* TiN (Fm-3m), free-standing 4.02 nm thick (100) film, 19 atomic layers: DFT-r2SCAN density of states at the Fermi level 0.411 states/(eV atom)
* amorphous InGaZnO4, Ga atom (bonded to 4 O; 3.97 Å from the defect) at an O vacancy (charge +2; the missing O was bonded to 3 In and 1 Ga; nearest metals Ga at 2.1 Å, In at 2.3 Å, In at 2.4 Å, In at 2.5 Å and Zn at 3.1 Å): LAK on r²SCAN geometries (remark: such values missed their lab check; a learned potential made the glass; includes a lasting rearrangement of the glass) quadrupole coupling C_Q of ⁷¹Ga 13.8 MHz
* zinc-blende GaAs (F-43m), Ge on Ga's site, charge +1, no free-carrier scattering, 1e20 defects/cm³: PBEsol (partly with r²SCAN force constants) + T-matrix and Boltzmann transport (remark: the same calculation in r2SCAN missed its lab check on dopants that give free carriers; the defect's scattering is probably a little low) mean phonon-defect scattering rate (0.5 THz) 0.0013 ns⁻¹, mean phonon-defect scattering rate (1 THz) 0.023 ns⁻¹, mean phonon-defect scattering rate (1.5 THz) 0.39 ns⁻¹, mean phonon-defect scattering rate (2 THz) 5.4 ns⁻¹, mean phonon-defect scattering rate (3 THz) 10 ns⁻¹, mean phonon-defect scattering rate (4 THz) 0.98 ns⁻¹
* gaseous GaMe(OtBu), name: (tert-butoxo)(methyl)gallium: B2GP-PLYP-D3(BJ)//ωB97X-D3(BJ) (remark: not checked against measurements) vertical ionization energy 7.23 eV, adiabatic ionization energy 6.22 eV, vertical electron affinity 0.94 eV, adiabatic electron affinity 1.37 eV, anion vertical detachment energy 1.64 eV
* SiCl2SiCl3 adsorbed on Si-terminated TiSi(210) (axes b < c < a): rev-vdW-DF2 net Bader charge on the adsorbate -0.85 e, work function change on adsorption (one adsorbate per 0.97 nm²) 0.28 eV, highest harmonic wavenumber of the adsorbate 553 cm-1
* Al2 Cu1 (I4/mcm, no. 140), vacancy-mediated migration of Ge, Al-site substitutional–vacancy pair, vacancy also on the Al site: optB86b-vdW on r²SCAN geometries (remark: the same calculation in r2SCAN missed its lab check) activation energy of diffusion at a fixed vacancy concentration 0.50 eV
* uncovered amorphous HfO2 surface, etch step *Hf + *OH + HCl(g) → *Hf-Cl + H2O(g) (HCl turning OH into H2O; once the site has reacted with 1 HCl), lateral cell area of 1.19 nm²: rev-vdW-DF2//r²SCAN+rVV10 (remark: not checked against measurements; a barrierless path may exist; one patch of a glass that a learned potential made) activation barrier (from the adsorbed state) 0.38 eV, transition-state energy (relative to the separated reactants) 0.01 eV, reverse barrier (from the adsorbed products) 0.14 eV, overall barrier (largest rise from any state to a later one, desorption included) 0.55 eV
* the gas-phase reaction Zr(NEtMe)(OMe)3 → Zr(OMe)3 + NEtMe: ωB97M-V//PBE0-D3(BJ) (remark: not checked against measurements) bond dissociation enthalpy at 298 K 353.8 kJ/mol, Gibbs energy of reaction at 298 K and 1 bar 293 kJ/mol, Gibbs energy of reaction at 500 K and 1 bar 250 kJ/mol, Gibbs energy of reaction at 700 K and 1 bar 207 kJ/mol
* supported W_2 cluster on bare TaC(100), lowest in energy among the flat-lying isomers: r²SCAN+rVV10 shortest W-W distance within the cluster 2.32 Å, shortest distance to a surface C atom 1.97 Å, net Bader charge on the cluster 0.17 e, net Hirshfeld spin moment on the cluster 0.0 μB, adhesion energy against the free cluster frozen in this shape (positive if bound) 7.51 eV
* isolated Al⁰–As⁰ atom pair, zero of energy at infinitely separated atoms, lowest electronic state obtained: scalar-relativistic ωB97M-V (remark: not checked against measurements) interaction energy (0.5 Å apart) 863.0 eV, interaction energy (0.6 Å apart) 500.8 eV, interaction energy (0.7 Å apart) 288.5 eV, interaction energy (0.8 Å apart) 171.1 eV, interaction energy (0.9 Å apart) 106.3 eV, interaction energy (1 Å apart) 68.76 eV
* α-cristobalite SiO2(101) with 4.9 single Si-OH groups per nm², reaction O-MoCl4* + MeOH → O-MoCl3(OMe)* + HCl (co-reactant's ligand exchange; following O-H* + MoCl5 → O-MoCl4* + HCl; the grafted Mo is bonded to one O of the surface), 1.63 nm² slab cell: transition-state theory on HSE06-D3(BJ)//r²SCAN+rVV10 with a CCSD(T) cluster correction (remark: r2SCAN+rVV10 missed its lab check on barriers; the products lie above the transition state; the saddle may be that of another motion) log10 of the rate of crossing the barrier in s⁻¹ (from the gas at 1 Torr, per free site, 200 °C) 3.1, log10 of the rate of crossing the barrier in s⁻¹ (from the gas at 1 Torr, per free site, 300 °C) 2.6, log10 of the rate of crossing the barrier in s⁻¹ (from the gas at 1 Torr, per free site, 400 °C) 2.2, log10 of the rate constant of crossing the barrier in s⁻¹ (from the adsorbed state, 100 °C) 2.2, log10 of the rate constant of crossing the barrier in s⁻¹ (from the adsorbed state, 200 °C) 4.4, log10 of the rate constant of crossing the barrier in s⁻¹ (from the adsorbed state, 300 °C) 5.8
* a regular O atom near the interface of HfO2/SiO2 on Si(001), 1.3 Å into the amorphous SiO2 from interface 4, the lower (001) face of Si against SiO2, total charge +1, reaction: H in a bond of the channel → H on the interface's O: r²SCAN + transition-state theory with a kT/h prefactor (remark: one path at one site in one model; not checked against measurements) log10 of the zero-point-corrected forward rate per second (at 125 °C) -10.9, log10 of the zero-point-corrected forward rate per second (at 400 °C) -1.0, log10 of the zero-point-corrected reverse rate per second (at 125 °C) -5.0, log10 of the zero-point-corrected reverse rate per second (at 400 °C) 2.5
* decomposition of surface-bound BH3 to surface-bound BH2 and hydrogen adatom on Mo(111): r²SCAN+rVV10//rev-vdW-DF2 (remark: the same calculation in rev-vdW-DF2 missed its lab check) activation barrier from the adsorbed reactant 0.26 eV, energy of the transition state relative to the gas-phase reactant -2.84 eV
* isolated Zn⁰–Nb⁰ atom pair, zero of energy at infinitely separated atoms, lowest electronic state obtained: scalar-relativistic ωB97M-V (remark: not checked against measurements) interaction energy (1.3 Å apart) 36.40 eV, interaction energy (1.4 Å apart) 24.36 eV, interaction energy (1.5 Å apart) 16.54 eV, interaction energy (1.6 Å apart) 11.16 eV, interaction energy (1.8 Å apart) 4.884 eV, interaction energy (2 Å apart) 1.893 eV
* TiO2 in the rutile structure with Ti partially replaced by Mg and Ta (1 and 2, respectively, in 8 formula units), lowest-energy ordering found, stress-free Imm2 structure, ideal rutile setting with a ≤ b, clamped single-domain response at 0 K: DFT-PBEsol (remark: the same calculation in r2SCAN+rVV10 missed its lab check; a very soft mode makes the permittivity uncertain along one axis; functionals disagree on how polar it is; the cell is polar, so this may be a frozen ferroelectric's response; undoped rutile TiO2 comes out much too soft) mean static permittivity 149, static permittivity along a 111, static permittivity along b 111, static permittivity along c 225
* reaction SiN(CH3)2* + H* → HN(CH3)2* + Si* on Si-terminated C49-TiSi2(021) (axes a < c < b): RPBE//rev-vdW-DF2 (remark: not checked against measurements) reaction energy (each species adsorbed separately) 0.41 eV
* wurtzite-structure AlN with 12.5% cation-site occupancy by zirconium and 4.17% charge-compensating metal-site vacancies, zero stress, single Al40Zr6N48 SQS, monodomain state: DFT-HSE06 (remark: the same calculation in r2SCAN+rVV10 missed its lab check) piezoelectric constant d33 12.5 pm/V, piezoelectric constant d31 -4.1 pm/V, piezoelectric constant d15 -2.4 pm/V, piezoelectric constant d33,f of a clamped film (along c) 8.97 pm/V
* organosilicate glass (SiCOH) with CH3/Si = 1/3 (Si30C10O55H30 model), one CO2 molecule: transition-state theory on PBE0-D3(BJ) on r²SCAN+rVV10 geometries (remark: not checked against measurements; the glass is a bond-switching model; uncertain by an order of magnitude or more; a real film may be far more permeable; in some cells one of the path's saddles is unconfirmed, so the barrier may be too low) log10 of the permeability in mol/(m s Pa) (dilute gas, 200 °C, median over 5 cells) -19.0, log10 of the permeability in mol/(m s Pa) (dilute gas, 400 °C, median over 5 cells) -17.7
* C1 Hf1 (Fm-3m, no. 225), interstitial H diffusion, in H2 at 1 bar, quantum tunnelling not included, treated as a dilute solid solution with no compound phases: RPBE + harmonic transition-state theory on rescaled r²SCAN geometries and vibrations (remark: not checked against measurements) log10 of the permeability in atoms/(m s) (100 °C) -2.7, log10 of the permeability in atoms/(m s) (400 °C) 6.9, log10 of the permeability in atoms/(m s) (800 °C) 11.4
* CF2CO on the (0001) surface of ruthenium: rev-vdW-DF2 (remark: this method missed its lab check on binding energies) harmonic free energy of adsorption at 10 Pa (200 °C) -1.88 eV, harmonic free energy of adsorption at 10 Pa (300 °C) -1.59 eV, harmonic free energy of adsorption at 10 Pa (400 °C) -1.31 eV
* silylation channel of the gas-phase ZrCl4 + SiHCl3 reaction leading to Zr(SiCl3)Cl3 + HCl: PBE0-D3(BJ)//ωB97X-D3(BJ) (remark: not checked against measurements; the saddle lies below the separated products) activation enthalpy at 298 K (from separated reactants, singlet path) 174.1 kJ/mol
* gaseous (dimethylamino)silane (SiH3(NMe2)), Si atom (bonded to 3 H and N), isolated molecule: r²SCAN+rVV10 shortest bond length Si-H 1.48 Å, longest bond length Si-H 1.50 Å, bond length Si-N 1.72 Å
* a-In-Zn-O (cation ratio In:Zn = 1:5), H atom (neighbours Zn at 1.71 Å (which has 3 O), Zn at 1.82 Å (4 O), Zn at 2.12 Å (4 O); nearest O at 2.51 and 2.62 Å) at interstitial H (charge 0; as H on metal; nearest metals Zn at 1.7 Å, Zn at 1.8 Å, Zn at 2.1 Å, Zn at 3.0 Å and Zn at 3.1 Å): HSE06 on r²SCAN geometries (remark: a learned potential made the glass; the structure isn't a minimum in HSE06; this form is never the stable one in HSE06) net s spin on the atom (in its PAW sphere) 0.157 electrons
* Ge (Fd-3m) with N on 0.781% of the Ge sites (3.4×10²⁰ cm⁻³), periodic array of neutral dopants, at the undoped r2SCAN lattice: DFT-r2SCAN mean linear lattice strain if the cell were freed -0.238 %, linear lattice strain per dopant density -6.96 Å³